Calculations on the gas-phase dissociative electron attachment e⁻ + AsH(NMe2) → As(NMe2)⁻ + H with PBE0-D3(BJ)//ωB97X-D3(BJ) (remark: not checked against measurements) yield a thermochemical threshold at 0 K of 2.06 eV. With r2SCAN ΔSCF on r2SCAN+rVV10 geometries, we obtain for a Si atom (in C4H12NSi; bonded to 2 H and N, and to O of the surface) of the adsorbed product of the step O-H* + SiH2(NHtBu)2 → O-SiH2(NHtBu)* + tBuNH2 on amorphous SiO2 surface at a coverage of 4.1 OH per nm² (coverage 0.69 per nm²) (remark: not checked against measurements; one small patch, and a learned potential made the glass; the surface is metastable, as it has a lower form; the product may have lower forms) a core-level Si 2p3/2 binding-energy shift (relative to Si bonded to 2 H and 2 N in gaseous SiH2(NHtBu)2) of 1.19 eV, an initial-state part of the Si 2p3/2 shift (relative to Si bonded to 2 H and 2 N in gaseous SiH2(NHtBu)2) of 1.58 eV and a final-state (screening) part of the Si 2p3/2 shift (relative to Si bonded to 2 H and 2 N in gaseous SiH2(NHtBu)2) of -0.39 eV. Calculations on an isolated 1.73 nm thick (100) slab of cubic Ir (iridium) [Fm-3m] (9 atomic layers) with PBEsol + non-self-consistent spin-orbit coupling on rescaled r2SCAN geometries yield a N(E_F) of 0.938 states/(eV atom). With transition-state theory on PBEsol with r2SCAN+rVV10's prefactor, we obtain for the Cu monomer on Ta(110) with a quarter of the first-layer atoms replaced by Mo (remark: not checked against measurements; the added element's arrangement is assumed) a hopping rate per path in the easiest direction at 25 °C of 40000 s⁻¹, a hopping rate per path in the easiest direction at 100 °C of 1.3e+06 s⁻¹, a hopping rate per path in the easiest direction at 250 °C of 7.3e+07 s⁻¹ and a hopping rate per path in the easiest direction at 400 °C of 6.6e+08 s⁻¹. With r2SCAN+rVV10, we obtain for an N atom (bonded to 3 W of the surface) of reacted NF3 (split into N (on W) and 3 × F (on W)) on clean W(110) (coverage 0.88 per nm²) (remark: other products may be lower) a shortest N–W_surf bond distance of 1.96 angstrom, a longest N–W bond length to the surface of 2.03 angstrom and a height above the topmost non-hydrogen atom of the adsorbate-free surface of 1.2 angstrom. With r2SCAN+rVV10, we obtain for the reaction N-H* + Hf(NMe2)4 → N-Hf(NMe2)3* + HNMe2 (Hf(NMe2)4 = tetrakis(dimethylamido)hafnium) at a full inhibitor layer of 1,2,4-triazole (bound by triazole + NH2* → C2H2N3* + NH3; 3.4 per nm²), less one molecule per cell, on amorphous Si3N4 film surface with NH2 and NH site densities of 4.3 and 4.3 nm⁻², respectively (1.16 nm² cell) (remark: not checked against measurements; its edge-sharing tetrahedra may be unusually reactive; one patch of a glass that a learned potential made; the slab has a lower form) a transition-state level, with the zero of energy at the separated reactants of -0.14 eV, an energy barrier with respect to the adsorbed state of 1.22 eV, a ΔE_TS = E_TS(with inhibitor) − E_TS(without inhibitor), best site on each surface of 0.77 eV, a ΔE_rxn (separated reactants → adsorbed products) of -0.30 eV and an overall reaction energy, separated reactants to separated products of -0.40 eV. With DFT-r2SCAN, we obtain for an O atom (bonded to 4 In; 3.18 Å from the defect) at interstitial H (charge -1; as H on metal; nearest metals In at 1.8 Å, In at 2.0 Å, In at 3.1 Å, In at 3.4 Å and In at 3.4 Å) in In2O3 in the amorphous phase (remark: not checked against measurements; a learned potential made the glass; usually not the lowest form at this charge; includes a lasting rearrangement of the glass; without the cell's charged background, about 0.2 eV higher per unit of positive charge; with the core hole its sign may differ) an initial-state O 1s core-level binding energy shift relative to the O average in the defect-free film of 0.09 eV and an initial-state O 1s core-level shift (CLS) from the same atom's binding energy in the pristine structure of -0.19 eV. Calculations on a shorted capacitor of tetragonal (P4mm) BaTiO3 (001) between V(001) electrodes (16 cation planes thick, ending in TiO2 below and BaO above, bcc V strained to fit the film, abrupt single-domain model, polarized away from the top interface, reached by spontaneous reversal from the opposite polarity) with r2SCAN+rVV10 (remark: not checked against measurements; the electrode is strained by up to 5.9%) yield an out-of-plane strain at the film center relative to bulk with the same in-plane lattice parameters of 0.3 %. With B2GP-PLYP-D3(BJ)//ωB97X-D3(BJ), we obtain for gaseous Zn(CH2Ph)Cl (name: (benzyl)chlorozinc) an IE_v of 8.53 eV. Calculations on gaseous SeO2F⁻ (singlet, anion of: fluorodioxoselenium) with ωB97X-D3(BJ) yield a selenium–oxygen distance (centre to ligand) of 1.624 angstrom, a Se–F distance of 1.849 angstrom, a ∠F–Se–O of 100 degrees and an O–Se–O valence angle of 111 degrees. With ωB97M-V//ωB97X-D3(BJ), we obtain for gaseous TaO(OH)2 (name: dihydroxooxotantalum) a Ta 5d weight in the excess-electron MO of the relaxed anion of 48 %, a Ta 6s weight in the excess-electron MO of the relaxed anion of 46 % and a r_rms of the extra electron's orbital in the relaxed anion of 1.9 angstrom. With PBE0-D3(BJ)/SMD//B3LYP-D4 with no outer waters, we obtain for the aqueous conversion of [CoF4(H2O)2]⁻ (octahedral, singlet) to [CoF4(H2O)]⁻ (trigonal bipyramidal, quintet) (balanced by liquid water) (remark: not checked against measurements) a standard-state Gibbs free energy change (25 °C) of -58.7 kJ/mol. Calculations on Ca-Hf co-doped wurtzite AlN with 8.33% Ca and 8.33% Hf on the cation sites ((0001) film at -2% biaxial strain, one quasi-random Al40Ca4Hf4N48 cell, single domain) with DFT (LDA) (remark: the same calculation in r2SCAN+rVV10 missed its lab check) yield a d33,f (clamped film, out-of-plane) of 4.29 pm/V. With r2SCAN+rVV10//rev-vdW-DF2, we obtain for loss of one Cl atom from adsorbed Al(CH3)2Cl2 to the surface, forming Al(CH3)2Cl* and Cl*, on Al-terminated RuAl(100) (remark: the same calculation in rev-vdW-DF2 missed its lab check) an energy barrier for the surface reaction from the adsorbed initial state of 0.14 eV. Calculations on the formation of the Ta(NH2)⁺/NH2⁻ ion pair in electron collisions with free Ta(NH2)2 molecules with ωB97M-V//ωB97X-D3(BJ) (remark: not checked against measurements; a ground state's spin is unsure) yield a thermochemical threshold at 0 K of 10.72 eV. Calculations on gaseous HfCpF2⁻ (singlet, anion of: (cyclopentadienyl)difluorohafnium) with ωB97M-V//ωB97X-D3(BJ) yield an E_el(S = 1) − E_el(S = 0) of 0.63 eV.